{"compound": "rhombohedral perovskite LaAlO₃", "system": "Ca-vacancy pair (Ca_La–V_O), in its lowest form at each charge", "method": "hybrid DFT (HSE06)", "remark": "rough, as the host's stress is far from linear; the pair may not be bound; its two charges lie on unlike sites or axes; not checked against measurements", "pressure coefficient of the transition level's height above the valence band (0/-1) [meV/GPa]": -1, "pressure coefficient of the transition level's depth below the conduction band (0/-1) [meV/GPa]": -8}